Simulation summary

At the r2SCAN+rVV10 level, a lone Au ad-atom directly on InAs(110), with no layer in between shows a distance to the nearest As atom (at the easiest hop's saddle) of 2.69 Å, a height above the clean surface's outermost atom (at the easiest hop's saddle) of 0.44 Å, a Bader charge (at the easiest hop's saddle) of -0.29 e and a magnitude of its Hirshfeld spin moment (at the easiest hop's saddle) of 0.26 μB.